[DFT-LDA] Al5N2Sb2P [Cm] (remark: doubtful: it includes the strain energy of another functional's geometry): ΔH_mix relative to Al₅N₂P₃ (Imm2) and Al₅N₂Sb₃ (Imm2) = 24.80 meV atom⁻¹